Ge substituting for In in ordered In0.25Al0.75P (P-43m) (an ordered alloy) was studied in DD-RSH-CAM (remark: a further charge may be stable; this method missed its lab check), where its maximum stable charge state equals 1 e and its lowest stable defect charge state equals 0.00 e.
Within HSE, Sc substituting for Mg in normal spinel magnesium aluminium oxide (remark: a further charge may be stable; this method missed its lab check) is found to have a maximum stable charge state of 1 e and a lowest stable defect charge state of 0.00 e.
Ag substituting for B in Al7BN8 (Cm) (an ordered alloy) was studied in DD-RSH-CAM, where its maximum stable charge state equals 1 e.
K on Zr's site in HfZrO4 (P-1) (an ordered alloy) was studied in HSE (remark: a further charge may be stable), where its maximum stable charge state equals 1 e and its lowest stable defect charge state equals -3 e.
Mn substituting for Bi in rhombohedral dibismuth triselenide was studied in HSE (remark: a further charge may be stable; this method missed its lab check), where its maximum stable charge state equals 0.00 e and its lowest stable defect charge state equals -1 e.
Within HSE, B on Al's site in wurtzite AlN (P63mc) is found to have a maximum stable charge state of 1 e and a lowest stable defect charge state of 0.00 e.
Within HSE, Fe on Al's site in InAlP2 (P-4m2) (remark: this method missed its lab check) is found to have a maximum stable charge state of 0.00 e and a lowest stable defect charge state of -1 e.
Within r2SCAN with HSE06 band edges, an Ar interstitial in ordered In0.25Al0.75As (P-43m) (an ordered alloy) (remark: the carriers may be the host's own; a lower state may be missing; a charge may not be stable) is found to have a maximum stable charge state of 2 e and a lowest stable defect charge state of 0.00 e.
La substituting for Pb in rock salt lead monoselenide (Fm-3m) was studied in DD-RSH-CAM (remark: a further charge may be stable; this method missed its lab check), where its maximum stable charge state equals 1 e and its lowest stable defect charge state equals 0.00 e.
Li substituting for Ge in ordered GeSe0.25S0.75 (P-1) (an ordered alloy, on the 2i site with 3 S neighbours at a mean 2.44 Å) was studied in r2SCAN+rVV10 with HSE06 band edges (remark: this method missed its lab check), where its maximum stable charge state equals 0.00 e and its lowest stable defect charge state equals -1 e.
Pd on Al's site in rhombohedral LaAlO3 (R-3c) was studied in r2SCAN with HSE06 band edges, where its maximum stable charge state equals 1 e and its lowest stable defect charge state equals -3 e.
Within HSE, an Ag interstitial in cubic boron monoarsenide (remark: a lower state may be missing; this method missed its lab check) is found to have a maximum stable charge state of 1 e and a lowest stable defect charge state of 0.00 e.
I substituting for As in ordered Ga0.875Al0.125As (F-43m) (an ordered alloy, on the 16e site with 1 Al + 3 Ga neighbours at a mean 2.45 Å) was studied in HSE (remark: a further charge may be stable), where its maximum stable charge state equals 2 e and its lowest stable defect charge state equals 0.00 e.
Within DD-RSH-CAM, Ga substituting for Sr in ferroelectric strontium bismuth tantalum oxide (remark: this method missed its lab check) is found to have a maximum stable charge state of 1 e and a lowest stable defect charge state of -1 e.
Ag substituting for Nb in ferroelectric lithium metaniobate was studied in r2SCAN with HSE06 band edges (remark: a further charge may be stable; the carriers may be the host's own; a charge may not be stable), where its maximum stable charge state equals 6 e.
Within r2SCAN with HSE06 band edges, Bi substituting for Mg in sellaite (magnesium difluoride) (remark: the carriers may be the host's own; a charge may not be stable) is found to have a maximum stable charge state of 2 e.
Within HSE, a Pd interstitial in stibnite (diantimony trisulfide) (remark: a lower state may be missing; a charge may not be stable; a further charge may be stable; this method missed its lab check) is found to have a maximum stable charge state of 4 e.
Within r2SCAN with HSE06 band edges, Sr on Ga's site in GaAl7N8 (Cm) (an ordered alloy) (remark: a further charge may be stable; this method missed its lab check) is found to have a maximum stable charge state of 0.00 e and a lowest stable defect charge state of -1 e.
A Zn interstitial in Bi3SbTe6 (R-3m) (an ordered alloy) was studied in HSE (remark: a further charge may be stable; a lower state may be missing; this method missed its lab check), where its maximum stable charge state equals 2 e and its lowest stable defect charge state equals 0.00 e.
Within HSE, the titanium adatom defect on an unsupported 2H-MoS2 monolayer with 2% in-plane biaxial tensile strain is found to have a highest stable charge state of 2 e and a lowest thermodynamically stable charge state of 0.00 e.
Within r2SCAN with HSE06 band edges, W substituting for Si in zircon (ZrSiO4) (remark: a further charge may be stable) is found to have a maximum stable charge state of 2 e.
Within DD-RSH-CAM, Ni substituting for Bi in rhombohedral dibismuth tritelluride (remark: a further charge may be stable; this method missed its lab check) is found to have a maximum stable charge state of 0.00 e and a lowest stable defect charge state of -1 e.
Ir substituting for Al in ordered Ga0.25Al0.75P (P-43m) (an ordered alloy) was studied in HSE, where its maximum stable charge state equals 2 e.
Within DD-RSH-CAM, K substituting for Pb in lead(II) zirconate (Pbam) (on the 4h site with 8 O neighbours at a mean 2.73 Å) (remark: a further charge may be stable; this method missed its lab check) is found to have a maximum stable charge state of 1 e and a lowest stable defect charge state of -1 e.